DFT results

With DFT-r2SCAN, we obtain for Rb2Si4O9 [P-1, no. 2] a calculated band gap of 4.61 eV. Calculations on BaW2N4 [Pmm2, no. 25] (non-spin-polarized) with DFT-r2SCAN yield a density of 9.14 g/cm³, a cohesive energy of 5.94 eV/atom and a states at Fermi level of 0.163 per eV per atom. With DFT-HSE06, we obtain for ZnBe2O3 [Cmc2_1, no. 36] a calculated least direct gap of 5.78 eV, a density of 4.44 g/cm³ and an energy above competing phases of 27 meV/atom. With r²SCAN+rVV10, we obtain for the (10-16) surface of NiPtSe2Br2 [P-3m1] a surface energy of 0.51 J/m2. Calculations on Na2In2Bi2Sb5As [Pmn2_1, no. 31] with DFT-HSE06 yield a calculated least direct gap of 0.78 eV. Calculations on Sc4ZrP5 (10-12) [P6_3/mmc, no. 194] with DFT-r2SCAN yield a surface energy of 1.41 J/m2. With Boltzmann equation in r²SCAN+U+rVV10, with Ba's mass set to 40, we obtain for hexagonal perovskite barium nickelate (temperature: 300, mass of: Ba, mass: 40.0) a share of the lattice thermal conductivity that is tunnelling between modes at 300 K by the Boltzmann equation in r2SCAN+U, with one element's mass changed of 3.02 %, a share of the heat-carrying phonons' scattering that is by four-phonon collisions at 300 K by the Boltzmann equation in r2SCAN+U, with one element's mass changed of 16.6 %, a free path beyond which half of the heat is carried at 300 K by the Boltzmann equation in r2SCAN+U, with one element's mass changed of 17.2 nm, a lattice thermal conductivity along a at 300 K by the Boltzmann equation in r2SCAN+U, with one element's mass changed of 4.12 W/(m K), a lattice thermal conductivity along b at 300 K by the Boltzmann equation in r2SCAN+U, with one element's mass changed of 4.12 W/(m K) and a lattice thermal conductivity along c at 300 K by the Boltzmann equation in r2SCAN+U, with one element's mass changed of 32.37 W/(m K). With DFT-r2SCAN, we obtain for ZnGa2GeN4 [Cmc2_1, no. 36] a volume of 11.4 Å³/atom. Calculations on MgZrN2 [R-3m, no. 166] with DFT-HSE06 yield a calculated least direct gap of 3.21 eV, a density of 5.24 g/cm³ and an energy above competing phases of 10 meV/atom. With Boltzmann equation in PET-MAD, on a structure that the potential relaxed and DFT didn't, with Ac's mass set to 144, we obtain for LaAl2AcO6 [Fm-3m, no. 225] (temperature: 300, grain: 20, mass of: Ac, mass: 144.0) a mean lattice thermal conductivity at 300 K by the Boltzmann equation in a learned potential, with one element's mass changed of 10.43 W/(m K), a lattice thermal conductivity in its best direction at 300 K by the Boltzmann equation in a learned potential, with one element's mass changed of 10.43 W/(m K), a lattice thermal conductivity in its worst direction at 300 K by the Boltzmann equation in a learned potential, with one element's mass changed of 10.43 W/(m K), a ratio of the best direction's lattice thermal conductivity to the worst's at 300 K by the Boltzmann equation in a learned potential, with one element's mass changed of 1.00, a mean lattice thermal conductivity with one isotope of each element at 300 K by the Boltzmann equation in a learned potential, with one element's mass changed of 10.73 W/(m K) and a mean width of the phonons, as a share of their frequency, at 300 K by the Boltzmann equation in a learned potential, with one element's mass changed of 1.90 %. Calculations on FeZn3 [R-3m] with DFT-r2SCAN yield a lowest plasma frequency of any direction of 2.18 eV, a highest plasma frequency of any direction of 2.79 eV, a plasma frequency along a of 2.79 eV, a plasma frequency along b of 2.79 eV, a plasma frequency along c of 2.18 eV and a root-mean-square Fermi velocity of 3.34 10⁵ m/s. With DFT-r2SCAN, we obtain for Ni3InGe2 [P6/mmm] a shear modulus of 67 GPa and a Young's modulus of 175 GPa.